Simulation summary

HSE06 predicts that the aluminum–vacancy pair (Al_Si–V_Si) in diamond cubic Si (space group #227) (charge -1, spin 1, about D3d symmetry, nucleus: Si with 4 Si at 2.35 to 2.36 Å, 3.96 Å from the atom with the most spin, mean of 12 alike) (remark: the ground state is unsure; the isotropic part lacks core polarization) has a ²⁹Si isotropic hyperfine coupling constant of -4.30 MHz and a ²⁹Si anisotropic hyperfine parameter b (with A∥ = a + 2b) of -1.45 MHz.